Compound & System & Functional & Remark & Wave number (harmonic) [cm^-1] \\
\hline
α-cristobalite SiO2(101) with 4.9 single silanols per nm² & band of the wag of CH2 bonded to two C (mixed with the bend of CH bonded to two C and Ru; the higher in wavenumber of 2 such; one mode per cell) at the reacting site after the step Ru(chd)(CO)3 → Ru(chd)(CO)2* + CO (chd = 1,3-cyclohexadiene), 1.6 nm² cell & DFT-PBEsol & such values missed their lab check in r2SCAN+rVV10; the product may have lower forms & 1278 \\
amorphous InGaZnO₄ surface model (OH coverage = 6.9 nm⁻²) & band of the Ga-O stretch of OH bonded to Ga (the higher in wavenumber of 2 such; one mode per cell) at the reacting site before the step O-H* + O-ZnEt* → (O)2Zn* + C2H6 (earlier: ZnEt2 binds at O-H and loses Et as C2H6), lateral cell size 1.2 nm² & rev-vdW-DF2 & such values missed their lab check in r2SCAN+rVV10; one small patch, and a learned potential made the glass & 644 \\